Calculated properties

We ran r2SCAN on an O atom (bonded to 2 In, 1 Ga and 1 Zn; 3.29 Å from the defect) at interstitial H (charge -1; as a hydroxyl; nearest metals Zn at 2.5 Å, In at 2.7 Å, Ga at 2.9 Å, In at 3.0 Å and In at 3.0 Å) in InGaZnO4 (amorphous, quench rate = 270 K/ps) (remark: not checked against measurements; a learned potential made the glass; it may ionize in a larger cell; metals trap two of the electrons, and in HSE06 such forms are almost never as stable as charge +1; without the cell's charged background, about 0.2 eV higher per unit of positive charge; with the core hole its sign may differ) and found that its initial-state O 1s binding-energy shift (relative to its element's mean in the defect-free film) is 0.76 eV and its initial-state O 1s binding-energy shift (relative to the same atom without the defect) is -0.01 eV.